polar orthorhombic (Pca21) ZrO2 with La on 6.25% of the cation sites and Ta on 6.25% of the cation sites, (001) film at +2% biaxial strain, one quasi-random Zr28La2Ta2O64 cell, lowest unconstrained path found for polarization reversal in 32 formula units / HSE06 on r²SCAN+rVV10 geometries / calculated Eg (at the transition state): 5.46 eV
vacancy-compensated Be-doped Pca2₁ Hf₀.₅Zr₀.₅O₂, Be on 3.12% of cation sites and vacancies on 1.56% of O sites, (111) film with εxx = εyy = -2% in the film plane, one Zr₁₆Hf₁₅BeO₆₃ SQS supercell, homogeneous reversal, former spacer layers carrying the polarization afterwards and former polar layers acting as spacers / HSE06 on r²SCAN+rVV10 geometries / calculated Eg (at the transition state): 5.63 eV
CuGaP₂S₆ monolayer with the CuInP₂S₆ prototype structure, P up, relaxed from a polar starting geometry / PBEsol with spin-orbit coupling (remark: not checked against measurements; another form is lower than the polar one) / calculated Eg: 1.58 eV
vacancy-compensated, anion-doped Pca2₁ HfO₂ with N on 3.12% of anion sites and 1.56% of O sites empty, Hf₃₂O₆₁N₂ supercell in its lowest-energy orientation, clamped to the 0% biaxially strained (111) plane of the polar phase / GGA-PBEsol (remark: not checked against measurements) / calculated Eg (counting any defect levels): 3.41 eV
cerium-doped HfO₂ in the polar Pca2_1 phase, Ce on 12.5% of cation sites, εxx = εyy = -2% referred to the polar phase's (001) plane, this phase's own lowest-energy orientation, one SQS realization, Hf₂₈Ce₄O₆₄ / r²SCAN (remark: not checked against measurements) / calculated Eg (counting any defect levels): 2.28 eV
a parallel bilayer of GaSe-type AlS on GaS in AbbA CaaC stacking, sites lettered from the bottom, anions in capitals, strained to a common lattice / HSE06 on r²SCAN+rVV10 geometries (remark: not checked against measurements) / calculated Eg: 2.59 eV
a parallel bilayer of GaSe in AbbA BccB stacking, under a vertical pressure of 8 GPa, sites lettered from the bottom, anions in capitals / HSE06 on r²SCAN+rVV10 geometries (remark: not checked against measurements) / calculated Eg: 1.97 eV
strontium and molybdenum co-doped HfO₂, antipolar orthorhombic phase (Pbca), at 3.12% and 3.12% of cation sites, respectively, no applied stress, one SQS realization with cell contents Hf₃₀SrMoO₆₄ / HSE06 on r²SCAN+rVV10 geometries (remark: not checked against measurements) / calculated Eg (counting any defect levels): 2.96 eV
Y,Gd-codoped t-ZrO₂ (P42/nmc) with 3.12% Y and 3.12% Gd on the cation sublattice and 1.56% of O sites vacant for charge compensation, no applied stress, one SQS realization with cell contents Zr₃₀YGdO₆₃ / HSE (remark: not checked against measurements; 4f levels left out) / calculated Eg (counting any defect levels): 5.68 eV
Gd:HfO₂ in the antipolar Pbca phase, 6.25 cation% Gd, with compensating V_O on 1.56% of O sites, εxx = εyy = -3% referred to the polar phase's (111) plane, this phase's own lowest-energy orientation, one SQS realization, Hf₃₀Gd₂O₆₃ / GGA-PBEsol (remark: not checked against measurements; 4f levels left out) / calculated Eg (counting any defect levels): 3.94 eV
12-formula-unit cell of α-PbO₂-phase TiO₂ containing 4 Mg and 8 Sb in place of Ti atoms, most stable configuration found, cell and ions fully relaxed, P1̄ symmetry / HSE06 on r²SCAN+rVV10 geometries (remark: not checked against measurements; the α-PbO2-type cell's phonons weren't tested) / calculated Eg: 2.98 eV
zinc blende GaN with As on 4.17% of the anion sites, stress-free, Ga48N46As2 cell / DFT-LDA (remark: the same calculation in HSE06 missed its lab check) / calculated Eg (counting any defect levels): 1.44 eV
antipolar Pbca phase of ZrO₂, coherent with the (101) plane of the polar phase at 0% biaxial strain, in its own most stable orientation / r²SCAN+rVV10 (remark: not checked against measurements) / calculated Eg: 4.33 eV
vacancy-compensated Tb-doped Pca2₁ Hf₀.₅Zr₀.₅O₂, Tb on 6.25% of cation sites and vacancies on 1.56% of O sites, no applied stress, one SQS realization with cell contents Hf₁₅Zr₁₅Tb₂O₆₃ / HSE06 on r²SCAN+rVV10 geometries (remark: not checked against measurements; 4f levels left out) / calculated Eg (counting any defect levels): 4.87 eV
Li/Ti co-doped rocksalt GaN with 12.5% Li and 25% Ti on the cation sites, no applied stress, one SQS realization with cell contents Ga₃₀Ti₁₂Li₆N₄₈ / HSE06 on r²SCAN+rVV10 geometries (remark: this method missed its lab check) / calculated Eg (counting any defect levels): 1.73 eV
antipolar Pbca phase of HfO₂ with 6.25% Sn substitution on the cation sublattice, εxx = εyy = 0% referred to the polar phase's (001) plane, this phase's own lowest-energy orientation, one SQS realization, Hf₃₀Sn₂O₆₄ / HSE06 on r²SCAN+rVV10 geometries (remark: not checked against measurements) / calculated Eg (counting any defect levels): 5.66 eV